DFT results

SrBeAsH (P3m1)
functional: GLLB-SC
effective mass of electrons: 0.54 m0